DFT results

* HfSn₃S₈ in R3̄m: PW91 hole effective mass mh* harmonically averaged over directions 1.046 m_0
* BSbO4 in I-4: PBEsol conduction-band effective mass 0.57 m_0
* WMo₃Se₂Te₆ in P3m1: vdW-DF-C09 hole effective mass mh* harmonically averaged over directions 1.512 m_0
* α-lithium aluminum hexahydride, +2% uniaxial strain along [0001]: PBEsol conduction-band effective mass 0.61 m_0